When BPS4 (boron thiophosphate) (P-42c) is calculated with rev-vdW-DF2, the energy of formation is -0.30 eV/atom.
When TiRu2P3 (Pnma) is calculated with r2SCAN+rVV10, the energy of formation is -0.83 eV/atom.